{"compound": "free-standing HfO2 slab (parent phase: tetragonal P42/nmc, orientation: (001), cation layers: 6)", "system": "planes indexed using lattice constants 3.6, 3.6, 5.2 Å, after adsorption of 1 HF on each face of the 25 Å² cell", "method": "LDA on r²SCAN+rVV10 geometries", "remark": "not checked against measurements", "energy of the uncleaved crystal above the bulk monoclinic phase (space group P21/c) [meV per cation]": 114.6}
{"compound": "free-standing ZrO2 slab (parent phase: tetragonal P42/nmc, orientation: (001), cation layers: 6)", "system": "planes indexed using lattice constants 3.6, 3.6, 5.2 Å, after adsorption of 3 H2O on each face of the 26 Å² cell", "method": "PBEsol on r²SCAN+rVV10 geometries", "remark": "not checked against measurements", "energy of the uncleaved crystal above the bulk monoclinic phase (space group P21/c) [meV per cation]": 78.7}